Simulation summary

When the reaction SiI2OC(CH3)(CHC(CH3)(O))* → SiIOC(CH3)(CHC(CH3)(O))* + I* on Si-terminated PtSi(011) (axes b < a < c) is calculated with rev-vdW-DF2, the Si-I distance in the transition state (breaking bond) is 3.01 Å, the magnitude of the transition state's imaginary frequency (rigid slab) is 41 cm-1, the net Bader charge on the adsorbate in the transition state is -1.23 e and the zero-point correction to the forward barrier is -0.02 eV. When SiFI3* → SiFI2* + I* on the Si-terminated CoSi2(111) surface is calculated with rev-vdW-DF2, the Si-I distance in the transition state (breaking bond) is 2.94 Å, the magnitude of the transition state's imaginary frequency (rigid slab) is 32 cm-1, the net Bader charge on the adsorbate in the transition state is -0.35 e and the zero-point correction to the forward barrier is -0.03 eV. We ran rev-vdW-DF2 on SiF2I2_ad → SiF2I_ad + I_ad on IrSi (011) (Si-terminated, axes b < a < c) and found that its Si-I distance in the transition state (breaking bond) is 2.87 Å, its magnitude of the transition state's imaginary frequency (rigid slab) is 37 cm-1, its net Bader charge on the adsorbate in the transition state is -0.26 e and its zero-point correction to the forward barrier is -0.04 eV. We ran rev-vdW-DF2 on SiF2I_ad → SiF2_ad + I_ad on δ-Ni2Si (100) (Ni-terminated, axes b < a < c) and found that its Si-I distance in the transition state (breaking bond) is 3.83 Å, its magnitude of the transition state's imaginary frequency (rigid slab) is 38 cm-1, its net Bader charge on the adsorbate in the transition state is 0.01 e and its zero-point correction to the forward barrier is -0.01 eV. We ran rev-vdW-DF2 on SiCl2I2(ads) → SiCl2I(ads) + I(ads) on Si-terminated C54-phase TiSi2(111) and found that its Si-I distance in the transition state (breaking bond) is 2.70 Å, its magnitude of the transition state's imaginary frequency (rigid slab) is 57 cm-1, its net Bader charge on the adsorbate in the transition state is -0.28 e and its zero-point correction to the forward barrier is -0.02 eV. When SiCl2I(ads) → SiCl2(ads) + I(ads) on CoSi(100) with mixed Co/Si termination is calculated with rev-vdW-DF2, the Si-I distance in the transition state (breaking bond) is 4.85 Å, the magnitude of the transition state's imaginary frequency (rigid slab) is 23 cm-1, the net Bader charge on the adsorbate in the transition state is -0.14 e and the zero-point correction to the forward barrier is 0.00 eV. When SiCl2I2* → SiCl2I* + I* on the Si-terminated Mo3Si(110) surface is calculated with rev-vdW-DF2 (remark: the barrier may be too low, as DFT didn't follow the whole path; the saddle is mainly another motion than the bond's breaking), the Si-I distance in the transition state (breaking bond) is 3.62 Å, the magnitude of the transition state's imaginary frequency (rigid slab) is 21 cm-1, the net Bader charge on the adsorbate in the transition state is -0.70 e and the zero-point correction to the forward barrier is 0.00 eV. When SiHI3* → SiHI2* + I* on the Si-terminated NiSi2(111) surface is calculated with rev-vdW-DF2 (remark: the saddle is mainly another motion than the bond's breaking), the Si-I distance in the transition state (breaking bond) is 2.51 Å, the magnitude of the transition state's imaginary frequency (rigid slab) is 111 cm-1, the net Bader charge on the adsorbate in the transition state is -0.12 e and the zero-point correction to the forward barrier is -0.01 eV. When cleavage of iodine from surface-bound SiFI, with SiF and I both staying adsorbed, on tetragonal WSi2(112) terminated by silicon is calculated with rev-vdW-DF2 (remark: the saddle is mainly another motion than the bond's breaking), the Si-I distance in the transition state (breaking bond) is 2.61 Å, the magnitude of the transition state's imaginary frequency (rigid slab) is 16 cm-1, the net Bader charge on the adsorbate in the transition state is -0.21 e and the zero-point correction to the forward barrier is -0.01 eV. When the reaction SiIOC(CH3)(CHC(CH3)(O))* → SiOC(CH3)(CHC(CH3)(O))* + I* on Ru/Si-terminated CsCl-type RuSi(110) is calculated with rev-vdW-DF2, the Si-I distance in the transition state (breaking bond) is 3.29 Å, the magnitude of the transition state's imaginary frequency (rigid slab) is 34 cm-1, the net Bader charge on the adsorbate in the transition state is -0.89 e and the zero-point correction to the forward barrier is -0.02 eV. When SiICH2CHCH2(ads) → SiCH2CHCH2(ads) + I(ads) on NiSi(111) with mixed Ni/Si termination is calculated with rev-vdW-DF2 (remark: the saddle has no imaginary mode on a rigid slab; the surface itself rearranges), the Si-I distance in the transition state (breaking bond) is 2.67 Å, the net Bader charge on the adsorbate in the transition state is -1.14 e and the zero-point correction to the forward barrier is -0.01 eV. When SiI3OCH3* → SiI2OCH3* + I* on the Si-terminated TaSi2(10-12) surface is calculated with rev-vdW-DF2, the Si-I distance in the transition state (breaking bond) is 2.77 Å, the magnitude of the transition state's imaginary frequency (rigid slab) is 39 cm-1, the net Bader charge on the adsorbate in the transition state is -0.25 e and the zero-point correction to the forward barrier is -0.02 eV. When cleavage of iodine from surface-bound SiHI2, with SiHI and I both staying adsorbed, on tetragonal MoSi2(112) terminated by silicon is calculated with rev-vdW-DF2, the Si-I distance in the transition state (breaking bond) is 2.75 Å, the magnitude of the transition state's imaginary frequency (rigid slab) is 19 cm-1, the net Bader charge on the adsorbate in the transition state is -0.27 e and the zero-point correction to the forward barrier is -0.02 eV. We ran rev-vdW-DF2 on SiBr2I2* → SiBr2I* + I* on the Si-terminated NbSi2(10-12) surface and found that its Si-I distance in the transition state (breaking bond) is 2.80 Å, its magnitude of the transition state's imaginary frequency (rigid slab) is 22 cm-1, its net Bader charge on the adsorbate in the transition state is -0.32 e and its zero-point correction to the forward barrier is -0.02 eV. When the I loss step SiI3N(C(CH3)(NCH3))(CH3)* → SiI2N(C(CH3)(NCH3))(CH3)* + I* on the Si-terminated RhSi(011) slab (MnP prototype, cell axes b < a < c) is calculated with rev-vdW-DF2, the Si-I distance in the transition state (breaking bond) is 2.78 Å, the magnitude of the transition state's imaginary frequency (rigid slab) is 11 cm-1, the net Bader charge on the adsorbate in the transition state is -0.40 e and the zero-point correction to the forward barrier is -0.01 eV. We ran rev-vdW-DF2 on the decomposition of adsorbed SiI3CH3 to adsorbed SiI2CH3 and adsorbed I on silicon-terminated TiSi(210) (indexed with b < c < a) (remark: the saddle is mainly another motion than the bond's breaking) and found that its Si-I distance in the transition state (breaking bond) is 2.99 Å, its magnitude of the transition state's imaginary frequency (rigid slab) is 16 cm-1, its net Bader charge on the adsorbate in the transition state is -0.80 e and its zero-point correction to the forward barrier is 0.00 eV.